First-principles data

Compound; Space group; Functional; Debye temperature from elastic wave velocities [K]
RuVWTa; F-43m; GGA-PBEsol; 373.1